At the HSE level, a (10-10) slab of wurtzite LiBr (P6<sub>3</sub>mc) (d<sub>slab</sub> = 14.3 Å) shows an EA of 1.85 eV. According to GGA-PBEsol, a (11-20) slab of MgHgZn<sub>2</sub>Te<sub>4</sub> (P3m1) (d<sub>slab</sub> = 8.8 Å) has an EA of 3.69 eV. According to GGA-PBEsol, a neutral vacant tin site (next to 4 S and 2 Se) in a sheet of SnSSe (24-site supercell) has an EA of 5.29 eV. At the HSE level, the (11-20) surface of HgBiAs (R3m) (8.0 Å film) (remark: doubtful: this k-mesh is coarse for a metal) shows an EA of 3.67 eV. At the r²SCAN level, the (110) surface of Ta2SnO6 (C2/m) (10.6 Å film) shows an EA of 4.32 eV. At the GGA-PBEsol level, a (010) slab of RbKC<sub>2</sub> (Pnma) (d<sub>slab</sub> = 8.6 Å) shows an EA of 0.80 eV. According to HSE, a (010) slab of K<sub>2</sub>SrZn<sub>2</sub>S<sub>4</sub> (C2/m) (d<sub>slab</sub> = 8.0 Å) has an EA of 2.50 eV. According to r2SCAN+rVV10, Mn$_2$CrSrF$_8$ (100) (Cmmm) (7.0 Å thin film) (remark: not the ground state) has an EA of 3.12 eV.